Simulation summary

interstitial V in amorphous Si3N4, charge +3, mean over cells' lowest sites by DFT (r2SCAN) (remark: this method missed its lab check; a learned potential made the glass; the guest binds to a flaw of the glass in some cells) -> distance from V to its nearest atom 1.91 Å
SiC in F-43m, V on Si's site at the C core of the 90° Shockley partial, Burgers vector 1/6⟨112⟩, line along ⟨110⟩, glide plane (111), core structure: glide set, with the double-period reconstruction, one defect per 12.3 Å of line by DFT (r2SCAN) -> distance from V to its nearest atom (at the core, charge 0) 1.91 Å, Löwdin charge of V (at the core, charge 0) 1.11 e, Hirshfeld moment of V (at the core, charge 0) 0.95 μB, distance of its best site from the core's centre (charge 0) 0.7 Å, excess Voronoi volume of its best site in the clean core (charge 0) 5.1 %